First-principles data

Formula	Space group	Functional	Result
CrMnPd₁₄	P4/mmm, No. 123	DFT-r2SCAN	site-projected magnetic moment of Cr -3.30 μ_B; site-projected magnetic moment of Mn 4.16 μ_B
SrPdNpO₆	P-31c, No. 163	DFT-r2SCAN	site-projected magnetic moment of Np 1.04 μ_B; site-projected magnetic moment of O -0.04 μ_B
LiCeNp₂Se₄	P2/m, No. 10	DFT-r2SCAN	site-projected magnetic moment of Ce 1.15 μ_B
Li₃La₂CeS₆	C2/m, No. 12	DFT-r2SCAN	site-projected magnetic moment of Ce 0.99 μ_B